First-principles data

We ran scalar-relativistic r2SCAN on a pair of neutral Na and Fe atoms in vacuum (lowest electronic state found, head-on collision, by centre-of-mass energy) (remark: not checked against measurements) and found that its internuclear separation at closest approach for E = 1000 eV is 0.4152 angstrom and its internuclear separation at closest approach for E = 3000 eV is 0.2696 angstrom. When a pair of neutral Cu and Mo atoms in vacuum (lowest electronic state found, head-on collision, by centre-of-mass energy) is calculated with scalar-relativistic r2SCAN (remark: not checked against measurements), the internuclear separation at closest approach for E = 1000 eV is 0.605 angstrom and the internuclear separation at closest approach for E = 3000 eV is 0.4283 angstrom. We ran scalar-relativistic CCSD(T) on a pair of neutral Zr and Pb atoms in vacuum (lowest electronic state found, head-on collision, by centre-of-mass energy) (remark: not checked against measurements; lacks spin-orbit coupling, which matters here) and found that its internuclear separation at closest approach for E = 1 eV is 2.146 angstrom, its internuclear separation at closest approach for E = 3 eV is 2.045 angstrom, its internuclear separation at closest approach for E = 30 eV is 1.573 angstrom and its internuclear separation at closest approach for E = 100 eV is 1.262 angstrom. We ran scalar-relativistic Hartree-Fock on an isolated pair of neutral Ge and Hg atoms (lowest electronic state found, head-on collision, by centre-of-mass energy) (remark: not checked against measurements) and found that its internuclear separation at closest approach for E = 1 eV is 2.223 angstrom, its internuclear separation at closest approach for E = 3 eV is 1.988 angstrom, its internuclear separation at closest approach for E = 10 eV is 1.706 angstrom, its internuclear separation at closest approach for E = 30 eV is 1.445 angstrom, its internuclear separation at closest approach for E = 100 eV is 1.169 angstrom and its internuclear separation at closest approach for E = 300 eV is 0.929 angstrom. When a pair of neutral Nb and Ta atoms in vacuum (lowest electronic state found, head-on collision, by centre-of-mass energy) is calculated with scalar-relativistic PBE0 (remark: not checked against measurements), the internuclear separation at closest approach for E = 300 eV is 0.932 angstrom, the internuclear separation at closest approach for E = 1000 eV is 0.702 angstrom and the internuclear separation at closest approach for E = 3000 eV is 0.518 angstrom. When a pair of neutral Mn and Ba atoms in vacuum (lowest electronic state found, head-on collision, by centre-of-mass energy) is calculated with scalar-relativistic PBE0 (remark: not checked against measurements), the internuclear separation at closest approach for E = 1 eV is 2.238 angstrom, the internuclear separation at closest approach for E = 3 eV is 1.909 angstrom, the internuclear separation at closest approach for E = 10 eV is 1.626 angstrom, the internuclear separation at closest approach for E = 30 eV is 1.368 angstrom, the internuclear separation at closest approach for E = 100 eV is 1.093 angstrom and the internuclear separation at closest approach for E = 300 eV is 0.861 angstrom. We ran scalar-relativistic CCSD(T) on an isolated pair of neutral Nb and Os atoms (lowest electronic state found, head-on collision, by centre-of-mass energy) (remark: not checked against measurements; lacks spin-orbit coupling, which matters here; less sure, as one determinant describes the pair poorly) and found that its internuclear separation at closest approach for E = 1 eV is 1.626 angstrom. We ran scalar-relativistic Hartree-Fock on a pair of neutral Cl and I atoms in vacuum (lowest electronic state found, head-on collision, by centre-of-mass energy) (remark: not checked against measurements) and found that its internuclear separation at closest approach for E = 1 eV is 1.958 angstrom, its internuclear separation at closest approach for E = 3 eV is 1.849 angstrom, its internuclear separation at closest approach for E = 10 eV is 1.658 angstrom, its internuclear separation at closest approach for E = 30 eV is 1.432 angstrom, its internuclear separation at closest approach for E = 100 eV is 1.139 angstrom and its internuclear separation at closest approach for E = 300 eV is 0.851 angstrom. When a pair of neutral Na and Sc atoms in vacuum (lowest electronic state found, head-on collision, by centre-of-mass energy) is calculated with scalar-relativistic ωB97M-V (remark: not checked against measurements), the internuclear separation at closest approach for E = 1000 eV is 0.4088 angstrom and the internuclear separation at closest approach for E = 3000 eV is 0.2504 angstrom. When a pair of neutral F and Kr atoms in vacuum (lowest electronic state found, head-on collision, by centre-of-mass energy) is calculated with scalar-relativistic ωB97M-V (remark: not checked against measurements), the internuclear separation at closest approach for E = 1000 eV is 0.4355 angstrom and the internuclear separation at closest approach for E = 3000 eV is 0.2841 angstrom. When a pair of neutral Zr and I atoms in vacuum (lowest electronic state found, head-on collision, by centre-of-mass energy) is calculated with scalar-relativistic MP2 (remark: not checked against measurements), the internuclear separation at closest approach for E = 10 eV is 1.795 angstrom, the internuclear separation at closest approach for E = 30 eV is 1.566 angstrom, the internuclear separation at closest approach for E = 300 eV is 0.967 angstrom, the internuclear separation at closest approach for E = 1000 eV is 0.706 angstrom and the internuclear separation at closest approach for E = 3000 eV is 0.502 angstrom. When a pair of neutral O and Ti atoms in vacuum (lowest electronic state found, head-on collision, by centre-of-mass energy) is calculated with scalar-relativistic LDA (remark: not checked against measurements), the internuclear separation at closest approach for E = 1000 eV is 0.3608 angstrom and the internuclear separation at closest approach for E = 3000 eV is 0.2228 angstrom.